PBEsol run on Zr2HfC3 [Immm, orthorhombic] finished: ΔEf = -0.96 eV/atom
PBEsol run on LaCd3Al2 [P6/mmm, hexagonal] finished: compression modulus = 66 GPa
r2SCAN run on LuZrTi2P2 [I4mm, tetragonal], ε_biax = +1.5% in the (001) plane, all other strains zero finished: density of states within about 0.2 eV of the Fermi energy = 0.710 states/eV per atom, E_strained − E_unstrained = 7.650 meV per atom, avg. in-plane stress (+ = tension) = 4.557 GPa
PBEsol run on SrTlClBr2 [P21/m] finished: harmonic average of the effective mass of holes over crystal directions = 1.586 m_e, Hill shear modulus = 6.67 GPa, polycrystalline Young's modulus (Hill) = 17.81 GPa, maximum phonon frequency at Γ (simulation cell) = 186.5 cm^-1, Voigt-Reuss-Hill Poisson ratio ν_VRH = 0.335, polycrystalline P-wave velocity = 2.361 km/s